compound  space group  system  functional  remark  result  experimental value
ZrFeSbO6  P312, #149  -  r²SCAN  -  ΔH_f -2.27 eV/atom  -
Mo3MgS4  P-1, #2  -  HSE06 with independent particles  -  electronic contribution to the relative permittivity from HSE06 bands at the independent-particle level 11.60; absorption coefficient α at λ = 248 nm from the HSE06 band structure 105.79 per μm  -
In2SbTe  P4/mmm, #123  -  r²SCAN  -  ΔH_f -0.25 eV/atom  -
Co3ScGe2  P6_3/mmc, #194  NSP calculation  r²SCAN  -  volume 13.0 Å³/atom  -
Sn2Ho2O7 pyrochlore  -  (331)-oriented surface  r²SCAN  may be polar  γ_surf 1.57 J m⁻²  -
Bi3AsSe3  P21/m  -  r²SCAN  -  modulus of elasticity in shear 12 GPa; Young's modulus 30 GPa  -
TiAg3Te4  P-43m, #215  -  r2SCAN+rVV10  -  volume 32.0 Å³/atom  -
BeZn2O3  Cmc2_1, #36  -  HSE  or more  smallest HSE06 direct gap between the first and second conduction bands near the band edge 3 eV  -
AlLiS2  I-42d, #122  -  r²SCAN  -  volume 19.8 Å³/atom  -
L21 AlHfNi2  -  -  r²SCAN  -  ω_log (r2SCAN) 10.9 meV; clean-limit London penetration depth (r2SCAN) 54 nm; clean-limit coherence length (r2SCAN) 127 nm; spread of SC gap Δ(k) over the FS, r2SCAN 51 %; λ⟨ω²⟩ (r2SCAN) 142 meV²  -
NiNb2Si2  P4/mbm, #127  (201)-oriented surface, NSP calculation  r²SCAN  -  γ_surf 1.97 J m⁻²  -
Zn8Se7S  F-43m  -  HSE  -  net magnetization 0.00 μB per atom  -
K2TeSe3  P21/c  (101) surface  r2SCAN+rVV10  -  γ_surf 0.23 J m⁻²  -
AlIr3Sc2  Cmmm, #65  -  r²SCAN  -  net magnetization 0.00 μB per atom  -
Sm  Fm-3m  (100) surface  r²SCAN  -  work function Φ 2.65 eV  Sm (rhombohedral, R-3m): work function = 2.7 eV
GaNi2Dy  Pmma, #51  -  r²SCAN  -  ΔH_f -0.58 eV/atom  -